When the etch step (*NH)2(*O)Si(OH) + H2O(g) + H2O(g) → (*NH)2Si(OH)2 + *OH + H2O(g) (H2O breaking the Si-O back bond, with a second H2O as the proton's relay) on non-crystalline Si₂N₂O with functional groups at areal densities of 1.7 nm⁻² (NH₂), 3.4 nm⁻² (OH) and 3.4 nm⁻² (NH) (at the Si that starts bonded to O at 1.62, O at 1.66, N at 1.70 and N at 1.73 Å, whose 1.66 Å bond breaks, 1.18 nm² cell) is calculated with r²SCAN+rVV10 (remark: its edge-sharing tetrahedra may be unusually reactive; one patch of a glass that a learned potential made; one site of one small amorphous model; the surface is metastable, as it has a lower form), the final-state length of the newly formed Si–O bond is 1.62 angstrom and the final-state length of the newly formed O–H bond is 0.99 angstrom.